Within r2SCAN, monoclinic Nd3CuAl5 (P2/m) (spin polarisation off) is found to have an energy of formation of -0.48 eV per atom. tetragonal ThPoO (P4/nmm) was studied in r2SCAN, where its net moment equals 0.00 μB per atom. Within VASP (PBEsol with hybrid band edges), lithium-doped CuBr with a dopant concentration of 10^19.4 cm⁻³, annealed at 200 °C after growth at 200 °C, an anion share of 1 and a hydrogen partial pressure of 10^−3 bar (remark: hydrogen from H2 or its compound with the anion, whichever gives it the lower chemical potential; a lower limit) is found to have a log10 of the solubility per cm³ of 21.50. Within r2SCAN, the tetragonal Pt2AuGa(001) surface (P4/nmm) is found to have a surface energy of 1.10 J/m². Within r2SCAN, tetragonal CuAlTe2 (P-4m2) is found to have a density of 5.24 g/cm³, an energy above competing phases of 8 meV/atom and a cohesive energy of 3.42 eV/atom. In the lab, CuAlTe2 (chalcopyrite, I-42d) shows a density of 5.5 g/cm³. TaC on 2.5 nm HfO2 and 0.5 nm SiO2, oxygen plane with 3 C, contact plane with 2 W, second plane with 1 N was studied in PBE, where its work of separation equals 8.46 J/m². the CuAl2-type Zr2Ni(211) surface (spin polarisation off) was studied in r2SCAN, where its surface energy equals 1.86 J/m². Within PET-OMat, on slabs that it relaxed and DFT didn't, tetragonal SrLa2S3F2 (P4/nmm) is found to have a mean surface energy of the equilibrium shape, from slabs that a learned potential alone relaxed of 0.42 J/m², a share of the equilibrium shape on its main form of face, from slabs that a learned potential alone relaxed of 53 %, a flatness of the equilibrium shape, from slabs that a learned potential alone relaxed of 1.55, an elongation of the equilibrium shape, from slabs that a learned potential alone relaxed of 1 and a sphericity of the equilibrium shape, from slabs that a learned potential alone relaxed of 0.85. monoclinic Cs3ScBr6 (P21/c) was studied in HSE06, where its theoretical band gap equals 4.80 eV. Within r2SCAN, LuAlCO (R-3m) is found to have an energy of formation of -1.88 eV per atom. Within rev-vdW-DF2, Cs2PtTe2 (Immm) is found to have a density of 6.32 g/cm³ and an energy above competing phases of -50 meV/atom. Within PBE, NaCl-type PaN is found to have a net moment of 0.00 μB per atom.